When Ar_i in cubic ordered Mg0.25Zn0.75Se [P-43m, #215] (ordered phase of the alloy) is calculated with r2SCAN, the Q_Bader(Ar), q = 0 is -0.14 e.

We ran r2SCAN+rVV10 on RuCpEt(CO)2 adsorbed on bare Cu(111) (coverage 1.14 per nm², intact) and found that its q_ads (Bader, net) is -0.26 e and its work function shift upon adsorption is -1.36 eV.

We ran r2SCAN on an extra Ni atom in amorphous SiOₓ with x = 1.75 (charge q = +1, EF − E_VBM = Eg/2, mean of the per-cell minimum-energy sites) (remark: not checked against measurements; the glass is a bond-switching model) and found that its formation energy in the Ni-rich limit (bulk Ni reference) is 3.00 eV and its incorporation energy relative to an isolated Ni atom is -1.59 eV.

When the H_i–C_As complex in zinc-blende aluminum arsenide (charge 0, atom: As with 4 Al at 2.40 to 2.48 Å, 3.5 Å from the defect) is calculated with HSE06 ΔSCF on r2SCAN geometries (remark: such values missed their lab check; one k-point can split like atoms by about 0.3 eV), the change in arsenic 3d binding energy from its perfect-crystal value is 0.25 eV.

When an ordered monolayer of the amine C4H11N (R-NH2 → RNH2*, R = butyl) on bare Re(0001) (4.36 molecules per nm², 2 per cell) is calculated with r2SCAN+rVV10 on rev-vdW-DF2 geometries (remark: not checked against measurements), the reaction energy per molecule relative to the uncoated surface and gas-phase molecules (negative = favorable) is -1.31 eV and the work function of the surface without the monolayer is 5.17 eV.

When the attack of OH⁻ on SiF3-OHf(OH)3 (a cluster representing hafnium silicate) that breaks the Si–O bond in water (microsolvated by 3 extra waters, 1 mol/L etchant, associative route) is calculated with ωB97M-V/C-PCM//B3LYP-D4 (remark: this method missed its lab check; the change with temperature is unreliable; the metal has fewer neighbors than in many solids, so may react far more easily than its film; the metal may hold too few waters; forms with a further bridge, which can be much lower, were left out), the log10 of the pseudo-first-order Eyring rate constant per bond in s⁻¹ at 80 °C and 1 mol/L etchant is 5.8.

We ran B3LYP-D4/C-PCM on the second intermediate in the aqueous cleavage of the Si-N bond of Si(SiH3)2(NH2)-NHSiH3 (a cluster model of silicon-rich nitride) by F⁻ (3 further explicit waters, etchant at 1 mol/L, associative path; at this point: adduct) and found that its Si-N bond distance (bond to the leaving group) is 2.098 Å, its new Si–F bond length is 1.760 Å and its angle of the new bond relative to the bond to the leaving group is 179 °.

When gaseous CrCp (name: (cyclopentadienyl)chromium) is calculated with B2GP-PLYP-D3(BJ)//ωB97X-D3(BJ) (remark: this method's mean absolute error is over its lab check's limit), the adiabatic EA is 0.87 eV.